DFT results

compound & symmetry & case & functional & calculated band gap [eV] & expt. \\
\hline
Ti$_3$SrO$_7$ & P2$_1$/m, #11 & +1% uniaxial strain along [100] & HSE & 4.0 & - \\
PtV2S6 & C2/m & +2% uniaxial strain along [010] & HSE12 & 0.0 & - \\
CuAu-type InCuS$_2$ & - & +1% uniaxial strain along [110] & r²SCAN0 & 2.1 & unstrained InCuS2 (chalcopyrite, I-42d): band gap = 1.5 eV \\
Chevrel-phase NpMo6Se8 & R-3 & +1% biaxial strain in the (0001) plane & r²SCAN & 0.0 & - \\